[r²SCAN + spin-orbit coupling] FeZnAl2 in P4/mmm: MAE density = 0.077 MJ/m³, MAE = 0.025 meV per magnetic atom
[r²SCAN + spin-orbit coupling] WFeRu2 in P4/mmm: MAE density = -0.34 MJ/m³, MAE = -0.12 meV per magnetic atom
[r²SCAN + spin-orbit coupling] Ni7Pd5 in C2/m: MAE density = 0.69 MJ/m³, MAE = 0.093 meV per magnetic atom, anisotropy field = 3.0 T, hardness parameter κ = 1.63, upper limit of the energy product = 65 kJ/m³
[r²SCAN + spin-orbit coupling] Zr6TiRh5 in Immm: MAE density = 0.013 MJ/m³, MAE = 0.017 meV per magnetic atom
[r²SCAN + spin-orbit coupling] Sc2Co3Ni in R-3m: MAE density = 0.13 MJ/m³, MAE = 0.022 meV per magnetic atom, anisotropy field = 0.73 T, hardness parameter κ = 0.90, upper limit of the energy product = 39 kJ/m³
[r²SCAN + spin-orbit coupling] VMn2Ga5 in I4/mmm: MAE density = -0.15 MJ/m³, MAE = -0.035 meV per magnetic atom
[r²SCAN + spin-orbit coupling] Cr4GaSnN2 in P-6m2: MAE density = 0.021 MJ/m³, MAE = 0.0033 meV per magnetic atom
[r²SCAN + spin-orbit coupling] CoNi2 in C2/m: MAE density = 0.16 MJ/m³, MAE = 0.010 meV per magnetic atom, anisotropy field = 0.33 T, hardness parameter κ = 0.37, upper limit of the energy product = 228 kJ/m³